Task: estimate the r²SCAN result for Ta$_2$Se$_5$ (space group C2/m, monoclinic).
Answer: average distance from the Se site to its 2 nearest neighbors 2.480 Å

Q: What does GGA-PBEsol give for In2AlGaSe4 (space group C2)?
A: The average distance from the Se site to its 2 nearest neighbors is 2.418 Å.